Calculated properties

Calculations on Cr incorporated on the Al sublattice (Cr$_{\mathrm{Al}}$) in τ-MnAl (space group P4/mmm) (1 out of 16) with r²SCAN+rVV10 (remark: doubtful) yield a substitution energy of 0.74 eV. With DFT-r2SCAN, we obtain for Cu incorporated on the Mg sublattice (Cu$_{\mathrm{Mg}}$) in MgZrIn$_{6}$ (space group P4/mmm) (1 out of 4) a lattice constant a of 6.450 Å, a lattice constant c of 4.418 Å, a mean distance from the doped site to its 12 nearest neighbours of 3.296 Å and a change in volume per atom of -0.110 %. Calculations on Sn incorporated on the Ga sublattice (Sn$_{\mathrm{Ga}}$) (site 3 of 4) in ordered In$_{0.2}$Ga$_{0.8}$P$_{0.8}$As$_{0.2}$ (space group Cm) (1 out of 12) with DFT-PBEsol yield a substitution energy of 1.62 eV. Calculations on Au incorporated on the Zn sublattice (Au$_{\mathrm{Zn}}$) in SrMg$_{2}$Zn$_{2}$Ge$_{2}$ (space group R$\bar{3}$m) (1 out of 8) with DFT-PBEsol yield a lattice constant a of 4.428 Å, a lattice constant c of 25.11 Å, a mean distance from the doped site to its 7 nearest neighbours of 2.759 Å and a change in volume per atom of 0.064 %. With rev-vdW-DF2, we obtain for ordered SbScSe$_{1.5}$Te$_{1.5}$ (space group Cm) a volume of 27.9 Å³/atom. With DFT-PBEsol, we obtain for the (100) surface of Sr2Ti2AsSbOF2 (space group I4mm) (8.1 Å film) a surface energy of 1.02 J/m2. Calculations on Ta$_{2}$NbWC$_{3}$ (space group R3m) with DFT-PBEsol yield a volume of 11.8 Å³/atom. With DFT-PBEsol, we obtain for In incorporated on the Pb sublattice (In$_{\mathrm{Pb}}$) in MgPbF$_{6}$ (space group R$\bar{3}$) (1 out of 4) a net spin moment of the cell of 1 μB and a largest spin moment on one atom of 0.130 μB. Calculations on ordered Pt$_{2}$AgSe$_{0.5}$S$_{2.5}$ (space group Cm) with DFT-r2SCAN yield a formation energy of -0.43 eV/atom. With HSE06+D3(BJ), we obtain for a neutral Te vacancy defect (Va$_{\mathrm{Te}}$) (site 1 of 4) in VPt$_{3}$Te$_{8}$ (space group P$\bar{3}$m1) (periodic cell with 36 atoms) a net spin moment of the cell of 6.694 μB and a largest spin moment on one atom of 2.433 μB. Calculations on Sn incorporated on the P sublattice (Sn$_{\mathrm{P}}$) (site 2 of 6) in GaB$_{2}$P$_{3}$ (space group Cm) (1 out of 12) with DFT-r2SCAN yield a lattice constant a of 17.88 Å, a lattice constant b of 3.420 Å, a lattice constant c of 5.795 Å, a mean distance from the doped site to its 4 nearest neighbours of 2.296 Å and a change in volume per atom of 2.811 %. With DFT-PBEsol, we obtain for Pt substituting for Au (6-fold site) in Au7ZnIn2Sb2 (space group Fmmm) (1 in 14) (remark: doubtful: it relaxed to a cell whose proportions differ from the given one's by over 8%) a substitution energy of -0.61 eV. With rev-vdW-DF2, we obtain for the point defect Nb_Ta (next to 3 S and 3 Se) in Hf2Ta2SSe7 (space group P3m1) (site fraction 1/6) a density of states within about 0.4 eV of the Fermi level of 0.368 states/eV per atom. With DFT-r2SCAN, we obtain for P incorporated on the S sublattice (P$_{\mathrm{S}}$) in Y$_{2}$S$_{2}$Se (space group Immm) (1 out of 14) (remark: doubtful) a largest spin moment on one atom of 0.530 μB. With DFT-PBEsol, we obtain for the (10-11) surface of Pd6AuIn8 (space group R-3) (12.5 Å film) a work function of 4.38 eV. With MS2, we obtain for the (0001) surface of Mg3V2O8 (space group R-3m) (4.6 Å film) an ionization potential of 3.93 eV.